{"compound": "hexagonal Ti₂AlN", "space_group": "P6₃/mmc", "system": "substitutional gold on the titanium site", "method": "optB86b-vdW on r2SCAN geometries", "remark": "not checked against measurements", "solution energy of Au relative to bulk Au and bulk Ti [eV]": 2.82}
{"compound": "TiC", "space_group": "Fm-3m", "system": "interstitial N, most stable site, N takes a site of C and pushes that atom out, N next to 6 Ti, host C displaced off the lattice sites, N taken from NH3 with release of H2", "method": "r²SCAN", "remark": "not checked against measurements; the lowest interstitial has a host atom off its site, which may take a high barrier to reach; in the undisturbed crystal it would dissolve less, bind to vacancies much more strongly and perhaps move faster", "solution energy without ZPE correction [eV]": 2.12, "zero-point-corrected energy of solution ΔE_sol [eV]": 1.70}
{"compound": "molybdenum interstitial in amorphous Ge₂As₃Se₅", "system": "q = 0, average of the lowest-energy sites of the cells", "method": "r2SCAN+rVV10 on r2SCAN geometries", "remark": "not checked against measurements; a learned potential made the glass; the guest binds to a flaw of the glass in some cells", "E_sol (ref. bulk Mo) [eV]": 0.14, "solution energy (atomic Mo reference) [eV]": -5.85}
{"compound": "rhenium interstitial in amorphous Hf₄₁Si₁₁N₄₈", "system": "atom relaxed after insertion at the largest voids, unweighted mean over sites", "method": "PBEsol on r2SCAN geometries", "remark": "not checked against measurements; a learned potential made the glass", "E_sol (ref. bulk Re) [eV]": 1.00}
{"compound": "hexagonal pentatitanium trisilicide", "space_group": "P6₃/mcm", "system": "substitutional magnesium on the silicon site, chemical potentials bounded by the elemental phases or spontaneous vacancy formation, competing compounds not considered", "method": "RPBE on r2SCAN geometries", "remark": "not checked against measurements", "defect formation energy of dissolved Mg, Ti-rich chemical potentials, bulk Mg reference [eV]": 1.39, "defect formation energy of dissolved Mg, Si-rich chemical potentials, bulk Mg reference [eV]": 3.40}
{"compound": "TiSi₂O₆ in non-crystalline form", "system": "one H2O molecule, most stable site in a single supercell, center 2.46 Å from the nearest unperturbed host atom, shortest guest–host distance d(H–O) = 2.10 Å", "method": "r2SCAN on r2SCAN+rVV10 geometries", "remark": "not checked against measurements; a learned potential made the glass; bonds of the glass change", "E_sol (vs. free gas, < 0 if bound) [eV]": -0.87}
{"compound": "tetragonal Ta₄N₅", "space_group": "I4/m", "system": "V_N–C complex, lowest-energy N site, C with 5 Ta neighbours, incl. vacancy formation energy, μ(C) from diamond, μ(N) from elemental N", "method": "r2SCAN+rVV10 on rescaled r2SCAN geometries", "remark": "not checked against measurements", "solution energy without ZPE correction [eV]": 1.40}
{"compound": "RhSi", "space_group": "Pnma", "system": "Cu on Si's site", "method": "RPBE on r2SCAN geometries", "remark": "not checked against measurements", "solution energy of Cu relative to bulk Cu and bulk Si [eV]": 2.33}
{"compound": "an extra Ge atom in amorphous TiO2", "system": "charge +2, Fermi level at mid-gap, mean over cells' lowest sites", "method": "r²SCAN", "remark": "not checked against measurements; a learned potential made the glass", "E_sol (ref. bulk Ge) [eV]": -1.54, "solution energy (atomic Ge reference) [eV]": -5.42}
{"compound": "In₂O₃ in non-crystalline form", "system": "one He atom, most stable site in a single supercell, center 2.6 Å from the nearest unperturbed host atom, shortest guest–host distance d(He–O) = 2.62 Å", "method": "r2SCAN+rVV10", "remark": "not checked against measurements; a learned potential made the glass", "E_sol (vs. free gas, < 0 if bound) [eV]": 0.07, "change in zero-point energy on dissolution [eV]": 0.04}
{"compound": "niobium interstitial in amorphous Ni₅₅W₄₅", "system": "atom relaxed after insertion at the largest voids, unweighted mean over sites", "method": "r²SCAN", "remark": "not checked against measurements; a learned potential made the glass", "E_sol (ref. bulk Nb) [eV]": 0.01}
{"compound": "tetragonal tungsten silicide", "space_group": "I4/mmm", "system": "substitutional cadmium on the silicon site", "method": "PBEsol on r2SCAN geometries", "remark": "not checked against measurements; may not be converged with the cell's size", "solution energy of Cd relative to bulk Cd and bulk Si [eV]": 2.70}
{"compound": "IrSi", "space_group": "Pnma", "system": "Mg on Ir's site", "method": "RPBE on r2SCAN geometries", "remark": "not checked against measurements", "solution energy of Mg relative to bulk Mg and bulk Ir [eV]": 0.66}
{"compound": "cubic rhodium aluminide", "space_group": "Pm3̄m", "system": "substitutional gold on the aluminum site", "method": "optB86b-vdW on r2SCAN geometries", "remark": "not checked against measurements", "solution energy of Au relative to bulk Au and bulk Al [eV]": 2.29}
{"compound": "hexagonal molybdenum monocarbide", "space_group": "P6̄m2", "system": "substitutional beryllium on the molybdenum site, chemical potentials bounded by the elemental phases or spontaneous vacancy formation, competing compounds not considered", "method": "PBEsol on r2SCAN geometries", "remark": "not checked against measurements", "defect formation energy of dissolved Be, Mo-rich chemical potentials, bulk Be reference [eV]": 4.20, "defect formation energy of dissolved Be, C-rich chemical potentials, bulk Be reference [eV]": 3.75}
{"compound": "added Y atom in a-SiCN:H (H content 21 at.%)", "system": "charge state q = +3, electron chemical potential at midgap, average over the cells' most stable sites", "method": "r²SCAN", "remark": "not checked against measurements; the glass is a bond-switching model; the guest binds to a flaw of the glass in some cells; the glass settled further in some cells", "E_sol (ref. bulk Y) [eV]": -0.36, "solution energy (atomic Y reference) [eV]": -4.47}
{"compound": "gallium interstitial in amorphous Ta₂O₅", "system": "charge state q = +3, electron chemical potential at midgap, average over the cells' most stable sites", "method": "DD-PBE0 on r2SCAN geometries", "remark": "not checked against measurements; a learned potential made the glass", "solution energy (atomic Ga reference) [eV]": -5.58}
{"compound": "cubic tungsten mononitride", "space_group": "Pm3̄m", "system": "substitutional cadmium on the nitrogen site, chemical potentials bounded by the elemental phases or spontaneous vacancy formation, competing compounds not considered", "method": "optB86b-vdW on r2SCAN geometries", "remark": "not checked against measurements", "defect formation energy of dissolved Cd, W-rich chemical potentials, bulk Cd reference [eV]": 4.50, "defect formation energy of dissolved Cd, N-rich chemical potentials, bulk Cd reference [eV]": 5.59}
{"compound": "cubic ruthenium monosilicide", "space_group": "Pm3̄m", "system": "substitutional vanadium on the silicon site, chemical potentials bounded by the elemental phases or spontaneous vacancy formation, competing compounds not considered", "method": "RPBE on r2SCAN geometries", "remark": "not checked against measurements; the lone guest isn't fully relaxed; a moment differs between the k-meshes", "defect formation energy of dissolved V, Ru-rich chemical potentials, bulk V reference [eV]": 0.06, "defect formation energy of dissolved V, Si-rich chemical potentials, bulk V reference [eV]": 0.53}
{"compound": "interstitial Rh in low-density vitreous SiO₂", "system": "q = 0, average of the lowest-energy sites of the cells", "method": "DD-PBE0 on r2SCAN geometries", "remark": "not checked against measurements; the glass is a bond-switching model", "solution energy (atomic Rh reference) [eV]": -0.44}
{"compound": "an extra Ni atom in amorphous GeO2", "system": "charge +1, Fermi level at mid-gap, mean over cells' lowest sites", "method": "PBEsol on r2SCAN geometries", "remark": "not checked against measurements; a learned potential made the glass", "E_sol (ref. bulk Ni) [eV]": 1.04, "solution energy (atomic Ni reference) [eV]": -4.42}
{"compound": "cubic gold", "space_group": "Fm3̄m", "system": "Cl bound to a monovacancy, Cl coordination: 12 Au, incl. E_f(vacancy), Cl source: HCl, H₂ released", "method": "PBEsol on rescaled r2SCAN geometries", "remark": "not checked against measurements", "solution energy without ZPE correction [eV]": 2.07, "ZPE-corrected solution energy (ZPE from r2SCAN) [eV]": 2.05}
{"compound": "trigonal tungsten semicarbide", "space_group": "P3̄1m", "system": "V_W–Cl complex, Cl in a W vacancy surrounded by 3 W and 5 C, C host atoms displaced from ideal sites, vacancy creation included, Cl supplied by HCl decomposition to H₂, removed W to pure W", "method": "r2SCAN+rVV10 on rescaled r2SCAN geometries", "remark": "not checked against measurements", "solution energy without ZPE correction [eV]": 3.69, "ZPE-corrected solution energy (ZPE from r2SCAN) [eV]": 3.70}
{"compound": "cubic purple gold", "space_group": "Fm3̄m", "system": "substitutional molybdenum on the aluminum site, chemical potentials bounded by the elemental phases or spontaneous vacancy formation, competing compounds not considered", "method": "RPBE on r2SCAN geometries", "remark": "not checked against measurements; a moment differs between the k-meshes; may not be converged with the cell's size", "defect formation energy of dissolved Mo, Au-rich chemical potentials, bulk Mo reference [eV]": 2.01, "defect formation energy of dissolved Mo, Al-rich chemical potentials, bulk Mo reference [eV]": 2.63}